First-principles data

* α-cristobalite SiO2(101) with 4.9 single silanols per nm², one impact of a neutral 25 eV Ar atom, incident along the normal, on a line that passes 0.60 Å from H 0.1 Å above the top and 1.31 Å from O 0.3 Å below the top, slab at 0 K: RPBE on r2SCAN geometries (remark: not checked against measurements; one trajectory, not a mean) net reaction energy of the Ar impact, relaxed slab with Ar and all ejecta at rest, against the untouched slab and free projectile 2.98 eV
* fluorinated monoclinic HfO2(-111), with 18.3 F per nm², after adding 3.1 HF per nm², one impact of a neutral 25 eV Ar atom, incident along the normal, aimed at a point 0.1 Å from the highest Hf atom, on a line that passes 0.82 Å from F 1.7 Å above the top and 0.10 Å from Hf at the top, slab at 0 K: r2SCAN+rVV10 on r2SCAN geometries (remark: not checked against measurements; a longer run might end differently; one trajectory, not a mean) E(relaxed slab) + E(departed species at rest) − E(initial slab) − E(free projectile) 1.66 eV